Calculations on MgAl2O4(111) [Fd-3m] on top of La4Ti3O12(0001) [R-3] with r2SCAN+rVV10 yield an interfacial work of separation of 3.26 J/m2, a shortest film–substrate distance of 1.83 Å and an interface dipole of -0.98 eV. Calculations on SnSe2(0001) [P-3m1] on InSe(0001) [R3m] with r2SCAN+rVV10 with HSE06 band edges yield a valence band step from InSe to SnSe2 of -0.82 eV and a conduction band step from InSe to SnSe2 of -0.68 eV. Calculations on a film of WC(10-10) [P-6m2] on AgGaS2(101) [I-42d] with r2SCAN+rVV10 with HSE06 band edges (remark: this method failed a lab check: a barrier's change between two metals on one substrate) yield an Ec − EF at the interface of 0.64 eV and an EF − Ev at the interface of 1.63 eV. With HSE06 + SOC, we obtain for a GaSb0.1875P0.8125/Ge heterostructure, pseudomorphic on Ge(110) a valence band step from Ge to GaSb0.1875P0.8125 of -0.558 eV, a calculated energy gap of GaSb0.1875P0.8125 of 1.542 eV and a calculated energy gap of Ge of 0.716 eV.